Calculations on antimony substituting for silicon in Ge₃Si (P6̄m2, No. 187) (with 12.5% antimony) with PBEsol yield a calculated energy separation between the highest filled and lowest empty states of 0.000 eV.
Calculations on Al substituting for Ga in In2GaSbAs2 (P3m1) (1 in 4) with HSEsol yield a calculated energy separation between the highest filled and lowest empty states of 0.192 eV.
Calculations on bismuth substituting for tin in SnSi₅ (P2/m, No. 10) (1 in every 4 substituted) with RPBE yield a calculated energy separation between the highest filled and lowest empty states of 0.000 eV.
With HSE06@PBE, we obtain for carbon substituting for nitrogen (site 2 of 2) in NaAgN₂O₄ (Cm, No. 8) (with 25% carbon) a calculated energy separation between the highest filled and lowest empty states of 2.007 eV, a net μ_spin per cell of 1 μB and a maximum spin magnetic moment on a single atom of 0.174 μB.